Calculated properties

DFT (r2SCAN) predicts that Zr10MoW [P-1] has a mean interatomic distance between tungsten and its 8 nearest neighbouring atoms of 2.866 angstrom.